Task: estimate the PET-OMat-S+D3(BJ) (machine-learned potential) result for ordered AlSe0.5S0.5 (space group P63mc, no. 186).
Answer: lowest zone-center optical phonon frequency (negative if imaginary) 24.48 cm-1

Q: What does DFT (PBEsol) give for CsCuTiN2 (space group P-4m2, no. 115)?
A: The atomic volume is 17.2 Å³/atom.

Q: What does DFT-LDA give for an ultrathin sheet of MoReS4 (strained +2% along both in-plane axes)?
A: The average nearest-neighbor distance is 2.368 Å, the vertical distance between the top and bottom atoms is 3.206 Å, the shortest Mo–X distance (X in the first shell) is 2.378 Å and the longest center-to-vertex distance in the Mo coordination polyhedron is 2.436 Å.

Q: What does PET-OMAD-S (machine-learned potential) give for TiGe3O8 (space group C2/m)?
A: The atomic volume is 9.7 Å³/atom.

Q: What does r2SCAN meta-GGA give for stannite-type Cu2CdSnSe4 (-0.5% (001) biaxial strain)?
A: The E_strained − E_unstrained is 0.254 meV/atom and the mean in-plane stress σ_∥ (positive = tensile) is -0.310 GPa.

Task: estimate the BLYP result for GaAlN2 (space group P3m1) (+1% biaxial strain in the (0001) plane, other dimensions held).
Answer: E_strained − E_unstrained 3.013 meV/atom and mean in-plane stress σ_∥ (positive = tensile) 4.263 GPa

Task: estimate the PET-OMAD-S (machine-learned potential) result for Ta2V3MoC6 (space group P3m1).
Answer: E_form -0.46 eV/atom

Task: estimate the DFT (PBE) result for IrCo (space group Pm, no. 6) (-3% (010) biaxial strain).
Answer: unit-cell parameter a 4.434 Å, unit-cell parameter b 2.718 Å, unit-cell parameter c 6.173 Å, D_calc 16.82 g/cc, average nearest-neighbor distance 2.484 Å and shortest Co–X distance (X in the first shell) 2.456 Å